Crystal & System & Theory & Remark & Initial-state contribution to the Ta 4f7/2 core-level shift relative to Ta bonded to 5 Cl in gas-phase TaCl$_5$ [eV] \\
\hline
pristine AlN (10$\bar{1}$0) facet & Ta atom (bonded to 5 Cl, and to 2 N of the surface) of intact adsorbed TaCl5, coverage 1.08 per nm² & r2SCAN ΔSCF on r2SCAN+rVV10 geometries & not checked against measurements; partly dissociated, with a bond stretched by over 18%; at best metastable, as a reacted form is lower; less sure for a transition metal in a compound & -0.69 \\